Simulation summary

O at an interstitial site in amorphous InGaZnO4 formed by cooling at 270 K/ps, mean value over the sites | HISS + transition-state theory with r2SCAN prefactors (remark: a learned potential made the glass; not checked against measurements; it may sooner change its charge at some sites; a lower hop is often missed) | log10 of the lowest-barrier hop's rate per second (charge -2, the spare oxide ion moves on, at 100 °C) 0.7 | log10 of the lowest-barrier hop's rate per second (charge -2, the spare oxide ion moves on, at 250 °C) 4.2 | log10 of the lowest-barrier hop's rate per second (charge -2, the spare oxide ion moves on, at 400 °C) 6.1
Cl on O's site in amorphous In-Zn oxide (In:Zn = 1:2), mean over sites | HSE06 (relaxed in HSE06) + transition-state theory with r2SCAN prefactors (remark: a learned potential made the glass; not checked against measurements; a lower hop is often missed; one hop doesn't show how mobile it is) | log10 of the lowest-barrier hop's rate per second (charge +1, Cl moves to another place, at 100 °C) -13.3 | log10 of the lowest-barrier hop's rate per second (charge +1, Cl moves to another place, at 250 °C) -5.8 | log10 of the lowest-barrier hop's rate per second (charge +1, Cl moves to another place, at 400 °C) -1.6
single hydrogen atom at an oxygen vacancy site in a-SnO2, mean value over the sites | HISS + transition-state theory with r2SCAN prefactors (remark: a learned potential made the glass; not checked against measurements; in r2SCAN it would probably ionise first at some sites) | log10 of the lowest-barrier hop's rate per second (charge +1, H moves among the metals, at 100 °C) -9.8 | log10 of the lowest-barrier hop's rate per second (charge +1, H moves among the metals, at 250 °C) -3.1 | log10 of the lowest-barrier hop's rate per second (charge +1, H moves among the metals, at 400 °C) 0.5